Within r2SCAN+rVV10, N2 on an unpassivated rutile TiO2(110) surface (intact molecule, surface coverage 0.87 nm^-2) is found to have a shortest bond length between an N atom of the adsorbate and an Ti atom of the surface of 2.46 Å and a largest N-N bond length change, adsorbed minus free molecule of -0.001 Å.